Computed values

| Crystal | Space group | System | Functional | Remark | N(E) within ~0.4 eV of EF [states/eV per atom] |
|---|---|---|---|---|---|
| Ti8Ta2C5 (titanium tantalum carbide) | P-1, No. 2 | substitutional Mo impurity at the Ti site (site 2 of 4), 1 out of 16 | DFT (PBEsol) | - | 0.653 |
| Y6AuSe5 | C2/m | - | hybrid DFT (HSE06) | - | 0.286 |
| Nb2WCN2 | P-6m2 | neutral Nb vacancy, 24-atom cell | hybrid DFT (HSE06) | - | 0.152 |
| PtIn5 intermetallic | I4/mcm, No. 140 | neutral In vacancy (10-fold site), 24 atoms/cell | hybrid DFT (HSE06) | doubtful | 0.352 |